Computed values

[RPBE ΔSCF on r²SCAN+rVV10 geometries] bare Co(0001), surface Co atom (bonded to 9 Co, and to S of the adsorbate; 0.1 Å above the adsorbate-free surface's top heavy atom; one of 2 alike) beside the adsorbed product of the step EtSH → SEt* + H* (EtSH dissociates at a bond to H), coverage 1.19 per nm² (remark: its lab check passed, but had no case like this; the product may have lower forms; about the mean of a spin-split line): XPS chemical shift of Co 2p3/2 from the substrate component = -0.16 eV
[RPBE ΔSCF on r²SCAN+rVV10 geometries] adsorbate-free (111) surface of CoSi₂ with Si/Co/Si as its top three atomic layers, surface Co atom (bonded to 7 Si, and to I of the adsorbate; 0.5 Å below the adsorbate-free surface's top heavy atom) beside reacted HI (split into I (on Co and Si) and H (on Co)), coverage 0.91 per nm² (remark: its lab check passed, but had no case like this; other products may be lower): XPS chemical shift of Co 2p3/2 from the substrate component = -0.29 eV